First-principles data

Compound & Space group & Method & Compression modulus [GPa] \\
\hline
Zr$_{4}$Te$_{3}$Se & Pm & r2SCAN meta-GGA & 94 \\
WCoPt & Imm2 & DFT (PBEsol) & 309 \\